Simulation summary

Sn2S3Se (space group No. 26), under uniaxial strain of +2.4% in the [010] direction, other dimensions fixed | PBE+D3(BJ) | energy relative to the unstrained cell 4.471 meV/atom | uniaxial stress, positive in tension 2.598 GPa
SiO2 (space group No. 82), (110) biaxial strain, ε = -0.75% | Tersoff (force field) | energy relative to the unstrained cell 0.520 meV/atom | mean in-plane stress, positive in tension -0.659 GPa
B2NP (space group No. 160), (0001) biaxial strain, ε = +1.5% | GFN1-xTB (tight binding) | energy relative to the unstrained cell 5.677 meV/atom | mean in-plane stress, positive in tension 6.669 GPa
FeTaP2I2 (space group No. 187), (0001) biaxial strain, ε = +1.6% | PBE+D3(BJ) (remark: doubtful) | energy relative to the unstrained cell 5.084 meV/atom